Calculated properties

With r²SCAN, we obtain for YSc2O4 [Cmcm] a bulk modulus of 184 GPa.